formula  space group  case  functional  result
ScRh₄In₃  No. 166  -  MACE-MPA-0 (machine-learned potential)  C44 42.82 GPa; VRH Poisson's ratio 0.339; longitudinal sound velocity vl (polycrystalline) 4.617 km s⁻¹; transverse elastic wave velocity in the polycrystal 2.276 km s⁻¹; Debye temperature (elastic) 296.7 K
Ti₂ZrMoSe₈  No. 12  under biaxial strain of +3% in the (100) plane  LDA  mean density of states in a window of roughly ±0.4 eV centred on EF 0.534 states/eV per atom; degree of spin polarisation around EF 18.80 %; largest local magnetic moment (spin contribution) 1.421 μB